DFT results

According to r2SCAN, a neutral Al-on-Ti antisite in ScTi2Al4 in I4/mmm (28-atom cell) has a density of states within about 0.4 eV of the Fermi energy of 0.740 states/eV per atom. At the r2SCAN level, Y2RuNi in P4/mmm (remark: doubtful: it includes the strain energy of another functional's geometry) shows a ΔH_f of -0.4 eV atom⁻¹. According to PBEsol, CsAuC2 in C2/m (remark: doubtful: it relaxed to a cell whose proportions differ from the given one's by over 8%) has a cell volume per atom of 29 A^3/atom. According to PBEsol, a (100)-oriented surface of ScNiSi3 in Cmmm (3.8 Å thick film) has a work function of 4.7 eV. At the DD-r2SCANH level, InSO3H in P-1 shows a theoretical electronic band gap of 4.2 eV. At the r2SCAN level, BaSrLa2Ni2O8 in Amm2 shows a mass density of 6.689 g/cc, a ⟨d_NN⟩ of 2.104 Å, a unit-cell parameter a of 5.479 Å, a lattice constant b of 5.467 Å, a lattice constant c of 12.40 Å and a Sr–neighbour distance averaged over the 9 closest atoms of 2.646 Å. According to r2SCAN+D3(BJ)+SOC, a (101)-oriented surface of SrLa4 in I4/mmm (11.0 Å thick film) (remark: doubtful) has a density of states within about 0.2 eV of the Fermi energy of 1.737 states/eV per atom. According to SOGGA, Ca2PdZn7 in C222 (remark: doubtful) has a density of states within about 0.4 eV of the Fermi energy of 0.395 states/eV per atom.